Within r2SCAN meta-GGA, Ga4InN5 [No. 44] is found to have an average electron effective mass of 0.14 m0.
Within DFT-LDA, AgAlS4Zn2 [No. 121] is found to have an average electron effective mass of 0.19 m0.